With RPBE//r²SCAN+rVV10, we obtain for the reaction Hf(MeCp)2Me2 → Hf(MeCp)2Me* + Me* (Hf(MeCp)2Me2 = dimethylbis(methylcyclopentadienyl)hafnium) on bare Co(0001) (1.47 nm² cell) (remark: not checked against measurements) an energy change from isolated reactants to adsorbed products, surface annealed of 1.16 eV. Calculations on the reaction Si-H* + NiCp2 → Si-Ni(C5H5)* + CpH (NiCp2 = bis(cyclopentadienyl)nickel) on Si(100)-(2×1) with H-Si-Si-H surface dimers (one H per dimer atom) (1.18 nm² cell) with rev-vdW-DF2//r²SCAN+rVV10 (remark: not checked against measurements) yield a reaction energy with the products still adsorbed, referenced to the separated reactants of -0.36 eV and a reaction energy from the separated reactants to the separated products of -0.45 eV. Calculations on the reaction Mo(C6H6)2 → Mo(C6H6)* + C6H6 on w-CoO(0001) with a bridging OH density of 5.7 × 10¹⁴ cm⁻² (Co native oxide model) (1.40 nm² cell) with optB88-vdW//r²SCAN+rVV10 (remark: not checked against measurements; a structure isn't fully relaxed; this method nearly closes the oxide's gap) yield a reaction energy with the products still adsorbed, referenced to the separated reactants of -1.11 eV and a reaction energy from the separated reactants to the separated products of -1.05 eV. Calculations on the reaction [C4H3S]* + Ru(tmm)(CO)3 → [C4H3S]Ru(tmm)(CO)2* + CO (Ru(tmm)(CO)3 = tricarbonyl(trimethylenemethane)ruthenium) at a full inhibitor layer of thiophene (bound by thiophene → C4H3S* + ½ H2; 4.7 per nm²) on Cu(111) (clean surface) (1.48 nm² cell) with optB88-vdW//r²SCAN+rVV10 (remark: not checked against measurements; other bonds change too) yield a reaction energy from the separated reactants to the separated products of 1.52 eV. Calculations on the reaction O-H* + Y(MeCp)3 → O-Y(MeCp)2* + MeCpH (Y(MeCp)3 = tris(methylcyclopentadienyl)yttrium) at a full inhibitor layer of butanethiol (bound by BuSH + OH* → C4H9S* + H2O; 3.3 per nm²) on amorphous HfO2 with 6.7 OH/nm² (1.19 nm² cell) with HSE06-D3(BJ)//r²SCAN+rVV10 (remark: not checked against measurements; a spectator ligand has slipped on or left its metal; a surface atom is drawn up, over an unknown barrier; one patch of a glass that a learned potential made) yield a reaction energy with the products still adsorbed, referenced to the separated reactants of 0.78 eV. Calculations on the reaction O-H* + RuCp2 → O-Ru(C5H5)* + CpH (RuCp2 = bis(cyclopentadienyl)ruthenium) on hydroxylated α-cristobalite SiO2(101) (4.9 single silanols/nm²) (1.63 nm² cell) with r²SCAN+rVV10 (remark: not checked against measurements) yield a reaction energy with the products still adsorbed, referenced to the separated reactants of 0.35 eV, a reaction energy from the separated reactants to the separated products of 2.24 eV and an energy required to desorb the gaseous product of 1.89 eV. With RPBE//r²SCAN+rVV10, we obtain for the reaction N-H* + Ru(EtCp)2 → N-Ru(EtCp)* + EtCpH (Ru(EtCp)2 = bis(ethylcyclopentadienyl)ruthenium) on θ-TaN(0001) with a complete NH layer occupying the sites of the next N layer (0.89 nm² cell) (remark: not checked against measurements; its electronic state is in doubt) a reaction energy with the products still adsorbed, referenced to the separated reactants of 2.60 eV, a reaction energy from the separated reactants to the separated products of 2.04 eV, a reaction energy from the separated reactants to the separated products, with the surface annealed of 1.95 eV and an energy required to desorb the gaseous product of -0.56 eV. With r²SCAN+rVV10, we obtain for the reaction Mo(cht)(CO)3 → Mo(cht)(CO)2* + CO* (Mo(cht)(CO)3 = tricarbonyl(cycloheptatriene)molybdenum) at a full inhibitor layer of pyridine (bound by pyridine → C5H4N* + ½ H2; 4.7 per nm²) on W(110) (clean surface) (1.48 nm² cell) (remark: not checked against measurements; the inhibitors move aside, over an unknown barrier) a reaction energy with the products still adsorbed, referenced to the separated reactants of -0.59 eV. Calculations on the reaction HfCl4 → HfCl3* + Cl* at a full inhibitor layer of 1-hexene (bound by BuCHCH2 → C6H11* + ½ H2; 4.4 per nm²) on Ru(0001) (clean surface) (1.57 nm² cell) with rev-vdW-DF2//r²SCAN+rVV10 (remark: not checked against measurements; the inhibitors move aside, over an unknown barrier) yield a reaction energy with the products still adsorbed, referenced to the separated reactants of -0.21 eV. With rev-vdW-DF2//r²SCAN+rVV10, we obtain for the reaction MoO2Cl2 → MoO2Cl2* (between the inhibitors) at a full inhibitor layer of pyridine (bound by pyridine → C5H4N* + ½ H2; 4.6 per nm²) on Mo(110) (clean surface) (1.54 nm² cell) (remark: not checked against measurements; the inhibitors move aside, over an unknown barrier) a reaction energy with the products still adsorbed, referenced to the separated reactants of -2.80 eV. With optB88-vdW//r²SCAN+rVV10, we obtain for the reaction PH2(tBu) → PH(tBu)* + H* (PH2(tBu) = (tert-butyl)phosphine) on Ge(100)-(2×1) with H-Ge-Ge-H surface dimers (one H per dimer atom) (1.28 nm² cell) (remark: not checked against measurements) a reaction energy with the products still adsorbed, referenced to the separated reactants of -0.46 eV. Calculations on the reaction Mo(PhEt)* + H2 → MoH(PhEt·H)* on AlN(0001), with NH2 on three in four of the top Al atoms and NH3 on the rest, carrying the product of Mo(PhEt)2 → Mo(PhEt)* + PhEt (1.00 nm² cell) with r²SCAN+rVV10 (remark: not checked against measurements; its electronic state is in doubt; the path runs on past a lower product; the polar slab has an unscreened field; the precursor's own reaction is doubtful; the reference surface relaxed to a lower form) yield a reaction energy with the products still adsorbed, referenced to the separated reactants of 0.62 eV.